{"compound": "amorphous In-Ga-Zn oxide (In:Ga:Zn = 1:4:1)", "system": "O atom (bonded to 3 Ga and 1 Zn at 1.89 to 2.29 Å), defect-free, quenched sample 1", "method": "HSE06 on r2SCAN geometries", "remark": "such values missed their lab check; a learned potential made the glass", "electric quadrupole coupling constant C_Q of the O-17 nucleus [MHz]": -4.42}
{"compound": "amorphous InGaZnO4", "system": "O atom (bonded to 1 In and 3 Ga; to 1 In and 2 Ga without the defect; 3.63 Å from the defect) at an O vacancy (charge +2; the missing O was bonded to 1 In, 1 Ga and 2 Zn; nearest metals Zn at 2.2 Å, Zn at 2.4 Å, In at 2.4 Å, Ga at 3.0 Å and In at 3.6 Å)", "method": "DFT (r2SCAN)", "remark": "such values missed their lab check; a learned potential made the glass; includes a lasting rearrangement of the glass", "electric quadrupole coupling constant C_Q of the O-17 nucleus [MHz]": 3.04, "asymmetry parameter η of the electric field gradient tensor": 0.83}
{"compound": "amorphous Ga2O3", "system": "O atom (bonded to 3 Ga; 3.40 Å from the defect) at interstitial H (charge +1; as a hydroxyl; nearest metals Ga at 2.3 Å, Ga at 2.4 Å, Ga at 2.5 Å, Ga at 2.7 Å and Ga at 3.1 Å)", "method": "DFT (r2SCAN)", "remark": "such values missed their lab check; a learned potential made the glass", "electric quadrupole coupling constant C_Q of the O-17 nucleus [MHz]": 7.10, "asymmetry parameter η of the electric field gradient tensor": 0.48}
{"compound": "amorphous multicomponent oxide with In, Ga and Zn cations in a mole ratio of 3:1:2", "system": "O atom (bonded to 2 In, 1 Ga and 1 Zn at 1.84 to 2.41 Å), melt-quench model no. 4, without defects", "method": "DFT (r2SCAN)", "remark": "such values missed their lab check; a learned potential made the glass", "electric quadrupole coupling constant C_Q of the O-17 nucleus [MHz]": 2.07, "asymmetry parameter η of the electric field gradient tensor": 0.59}
{"compound": "amorphous multicomponent oxide with In, Ga and Zn cations in a mole ratio of 10:1:1", "system": "O atom (bonded to 2 In and 1 Zn; 2.99 Å from the defect) at interstitial H (charge -1; as H on metal; nearest metals In at 1.8 Å, In at 1.9 Å, Ga at 3.1 Å, Ga at 3.3 Å and In at 3.3 Å)", "method": "DFT (r2SCAN)", "remark": "such values missed their lab check; a learned potential made the glass; usually not the lowest form at this charge; includes a lasting rearrangement of the glass", "electric quadrupole coupling constant C_Q of the O-17 nucleus [MHz]": 5.33, "asymmetry parameter η of the electric field gradient tensor": 0.27}
{"compound": "non-crystalline In-Zn oxide of metal composition In:Zn = 1:1", "system": "O atom (neighbours In at 2.09 Å (which has 4 O), In at 2.12 Å (5 O), In at 2.19 Å (6 O), Zn at 2.30 Å (5 O); 2.5 Å from the defect) at interstitial H (charge -1; as H on metal; nearest metals In at 2.0 Å, In at 2.0 Å, Zn at 2.8 Å, In at 2.9 Å and In at 3.8 Å)", "method": "DFT (r2SCAN)", "remark": "such values missed their lab check; a learned potential made the glass; usually not the lowest form at this charge", "electric quadrupole coupling constant C_Q of the O-17 nucleus [MHz]": 3.31, "asymmetry parameter η of the electric field gradient tensor": 0.26}
{"compound": "amorphous multicomponent oxide with In, Ga and Zn cations in a mole ratio of 2:1:2", "system": "O atom (bonded to 1 In, 1 Ga and 1 Zn at 1.86 to 2.18 Å), melt-quench model no. 4, without defects", "method": "DFT (r2SCAN)", "remark": "such values missed their lab check; a learned potential made the glass", "electric quadrupole coupling constant C_Q of the O-17 nucleus [MHz]": 4.63, "asymmetry parameter η of the electric field gradient tensor": 0.62}
{"compound": "amorphous multicomponent oxide with In, Ga and Zn cations in a mole ratio of 2:1:1", "system": "O atom (bonded to 1 Ga and 3 Zn; 3.33 Å from the defect) at an O vacancy holding two H (charge +2; as one H on metal and a hydroxyl; the missing O was bonded to 2 Ga and 1 Zn; nearest metals Ga at 1.8 Å, Ga at 1.9 Å, Zn at 2.1 Å, Ga at 2.5 Å and Ga at 3.7 Å)", "method": "LAK on r2SCAN geometries", "remark": "such values missed their lab check; a learned potential made the glass", "electric quadrupole coupling constant C_Q of the O-17 nucleus [MHz]": 2.47}
{"compound": "amorphous In-Ga-Zn oxide (In:Ga:Zn = 4:2:3)", "system": "O atom (bonded to 1 In, 1 Ga and 1 Zn at 1.82 to 2.09 Å), defect-free, quenched sample 4", "method": "LAK on r2SCAN geometries", "remark": "such values missed their lab check; a learned potential made the glass", "electric quadrupole coupling constant C_Q of the O-17 nucleus [MHz]": 5.15}
{"compound": "amorphous multicomponent oxide with In, Ga and Zn cations in a mole ratio of 5:1:6", "system": "O atom (bonded to 4 Zn; 3.14 Å from the defect) at an O vacancy holding two H (charge +2; as one H on metal and a hydroxyl; the missing O was bonded to 2 In and 1 Ga; nearest metals Ga at 1.7 Å, In at 2.1 Å, Zn at 3.2 Å, In at 3.3 Å and Zn at 3.4 Å)", "method": "LAK on r2SCAN geometries", "remark": "such values missed their lab check; a learned potential made the glass; the sign means little, as η is near 1", "electric quadrupole coupling constant C_Q of the O-17 nucleus [MHz]": 2.38}
{"compound": "non-crystalline Ga-Zn oxide of metal composition Ga:Zn = 5:1", "system": "O atom (bonded to 3 Ga; to 4 Ga without the defect; 2.48 Å from the defect) at interstitial H (charge -1; as a hydroxyl; nearest metals Ga at 2.5 Å, Ga at 2.6 Å, Ga at 2.6 Å, Ga at 2.7 Å and Ga at 2.8 Å)", "method": "LAK on r2SCAN geometries", "remark": "such values missed their lab check; a learned potential made the glass; metals trap two of the electrons, and in HSE06 such forms are almost never as stable as charge +1", "electric quadrupole coupling constant C_Q of the O-17 nucleus [MHz]": 4.95}
{"compound": "non-crystalline In-Zn oxide of metal composition In:Zn = 1:3", "system": "O atom (bonded to 2 In and 1 Zn at 1.93 to 2.14 Å), melt-quench model no. 2, without defects", "method": "r2SCAN with semicore states", "remark": "such values missed their lab check; a learned potential made the glass", "electric quadrupole coupling constant C_Q of the O-17 nucleus [MHz]": 4.66}
{"compound": "amorphous multicomponent oxide with In, Ga and Zn cations in a mole ratio of 1:3:2", "system": "O atom (bonded to 1 In and 2 Ga; 3.91 Å from the defect) at interstitial H (charge +1; as a hydroxyl; nearest metals Ga at 2.4 Å, Zn at 2.6 Å, In at 2.6 Å, Ga at 2.7 Å and Zn at 2.9 Å)", "method": "DFT (r2SCAN)", "remark": "such values missed their lab check; a learned potential made the glass", "electric quadrupole coupling constant C_Q of the O-17 nucleus [MHz]": 5.07, "asymmetry parameter η of the electric field gradient tensor": 0.75}
{"compound": "amorphous multicomponent oxide with In, Ga and Zn cations in a mole ratio of 4:1:1", "system": "O atom (bonded to 2 In and 2 Zn at 1.89 to 2.15 Å), melt-quench model no. 3, without defects", "method": "r2SCAN with semicore states", "remark": "such values missed their lab check; a learned potential made the glass", "electric quadrupole coupling constant C_Q of the O-17 nucleus [MHz]": 2.86}
{"compound": "amorphous In-Ga oxide (In:Ga = 2:1)", "system": "O atom (bonded to 1 In and 2 Ga at 1.83 to 2.16 Å), defect-free, quenched sample 2", "method": "DFT (r2SCAN)", "remark": "such values missed their lab check; a learned potential made the glass", "electric quadrupole coupling constant C_Q of the O-17 nucleus [MHz]": 3.30, "asymmetry parameter η of the electric field gradient tensor": 0.82}
{"compound": "amorphous multicomponent oxide with In, Ga and Zn cations in a mole ratio of 1:2:1", "system": "O atom (bonded to 2 In and 2 Zn at 2.05 to 2.19 Å), melt-quench model no. 4, without defects", "method": "LAK on r2SCAN geometries", "remark": "such values missed their lab check; a learned potential made the glass; the sign means little, as η is near 1", "electric quadrupole coupling constant C_Q of the O-17 nucleus [MHz]": -1.85}
{"compound": "non-crystalline In-Ga oxide of metal composition In:Ga = 1:1", "system": "O atom (bonded to 1 In and 2 Ga; 2.74 Å from the defect) (the lower in coupling of 2 such) at an O vacancy (charge 0; the missing O was bonded to 1 In and 2 Ga; nearest metals Ga at 1.5 Å, Ga at 1.6 Å, In at 2.3 Å, In at 3.5 Å and Ga at 3.6 Å)", "method": "LAK on r2SCAN geometries", "remark": "such values missed their lab check; a learned potential made the glass; includes a lasting rearrangement of the glass", "electric quadrupole coupling constant C_Q of the O-17 nucleus [MHz]": 3.82}
{"compound": "amorphous multicomponent oxide with In, Ga and Zn cations in a mole ratio of 1:1:2", "system": "O atom (bonded to 1 Ga and 3 Zn; 3.52 Å from the defect) at an O vacancy (charge +2; the missing O was bonded to 1 In, 1 Ga and 2 Zn; nearest metals Zn at 1.8 Å, In at 2.3 Å, Zn at 2.5 Å, Zn at 3.0 Å and Ga at 3.1 Å)", "method": "HSE06 on r2SCAN geometries", "remark": "such values missed their lab check; a learned potential made the glass; includes a lasting rearrangement of the glass", "electric quadrupole coupling constant C_Q of the O-17 nucleus [MHz]": -2.77}